Computed values

According to r2SCAN+SOC, TiTa2Ru4Al(110) [P4/mmm] (8.7 Å thick) (remark: doubtful: it includes the strain energy of another functional's geometry) has a surface energy per unit area of 2.47 J/m².
At the r2SCAN+SOC level, ordered Hf0.5Zr0.5Ag(110) [P4mm] (4.8 Å thick) (remark: doubtful: it includes the strain energy of another functional's geometry) shows a surface energy per unit area of 1.62 J/m².
According to r2SCAN, Hf substituting for Lu in M-type LuTaO4 [C2/c] (1 in 4) has a total spin moment ms of the cell of 1 μB.
According to AM05, neutral antisite La on the Ti sublattice in SrLaTi2O6 [I-42m] (40-atom cell, chemical potentials of the pure elements) (remark: doubtful: it includes the strain energy of another functional's geometry) has a defect formation enthalpy ΔHf of 2.91 eV.
At the PBEsol level, CsCl-type LaTl(110) [Pm-3m] (11.1 Å thick) shows a theoretical band gap of 0.00 eV.
According to r2SCAN0, a Hg-for-Ag substitution (3-fold site) in Ca2RuAg3O6 [C2/m] (sublattice concentration 1/9) (remark: not the ground state) has a total spin moment ms of the cell of 8 μB and a highest spin magnetic moment among all atomic sites of 1.978 μB.
According to PBEsol, neutral antisite Ta on the Al sublattice (site 3 of 6) in ordered Ta0.25Nb0.75Al3 [P2/m] (32-atom cell, chemical potentials of the pure elements) has a defect formation enthalpy ΔHf of 1.82 eV.
At the HSE06 level, a neutral C-site vacancy in Nb2V2CN3 [P3m1] (32-atom cell, chemical potentials of the pure elements) (remark: doubtful: it includes the strain energy of another functional's geometry) shows a defect formation enthalpy ΔHf of 1.20 eV.
At the HSE06 level, La7Ni16 [Fmm2] shows a density of states N(E) averaged over approximately EF ± 0.4 eV of 0.392 states/eV per atom.
According to HSE06, a neutral Zn-site vacancy (site 2 of 4) in Mg3IrZn8 [Cm] (36-atom cell, chemical potentials of the pure elements) (remark: doubtful: it includes the strain energy of another functional's geometry) has a defect formation enthalpy ΔHf of 0.63 eV.
According to PBEsol, a slab cut parallel to the (100) plane of PdCu3 (approx. thickness 7 Å, Li instead of the outermost Cu) has a work function of 3.62 eV.
At the AM05 level, ordered Ta0.5Nb0.5MoCo5Al [Imm2] (remark: doubtful: it includes the strain energy of another functional's geometry) shows a formation enthalpy of -0.19 eV per atom.